First-principles data

According to r2SCAN with spin–orbit coupling, electrons in RhBr3 in C2/m (remark: The undoped crystal's own electrons and holes change the coefficient by 10 μV/K or more up to 10¹⁸ per cm³ at 900 K, and the second set's often at heavier doping and lower temperature too. Those values hang on the gap, and on giving electrons and holes the same relaxation time. r2SCAN usually makes a gap too narrow. HSE06 gives these bands a gap of 2.49 eV) has a maximum PF/τ at room temperature of 17 ×10¹⁰ W/(m K² s), a maximum PF/τ at 600 K of 32 ×10¹⁰ W/(m K² s) and a maximum PF/τ at 900 K of 36 ×10¹⁰ W/(m K² s). According to r2SCAN with spin–orbit coupling, electrons in NaPdPS4 in I4/mcm has a maximum PF/τ at room temperature of 15 ×10¹⁰ W/(m K² s), a maximum PF/τ at 600 K of 36 ×10¹⁰ W/(m K² s) and a maximum PF/τ at 900 K of 52 ×10¹⁰ W/(m K² s). According to r2SCAN with spin–orbit coupling, electrons in TeSe2 in R-3m (remark: The undoped crystal's own electrons and holes change the coefficient by 10 μV/K or more up to 10¹⁸ per cm³ at 300 K, up to 10¹⁹ at 600 K and up to 10²⁰ at 900 K, and the second set's often at heavier doping and lower temperature too. Those values hang on the gap, and on giving electrons and holes the same relaxation time. r2SCAN usually makes a gap too narrow. HSE06 gives these bands a gap of 0.32 eV) has a (PF/τ)_max (300 K, abs(S) ≥ 100 μV/K) of 2.0 ×10¹⁰ W/(m K² s), a (PF/τ)_max (600 K, abs(S) ≥ 100 μV/K) of 6.3 ×10¹⁰ W/(m K² s) and a (PF/τ)_max (900 K, abs(S) ≥ 100 μV/K) of 23 ×10¹⁰ W/(m K² s). According to HSE06 with spin–orbit coupling, p-type conduction in Ca4Bi2Te in I-42d, tetragonal has a (PF/τ)_max (300 K, abs(S) ≥ 100 μV/K) of 2.7 ×10¹⁰ W/(m K² s).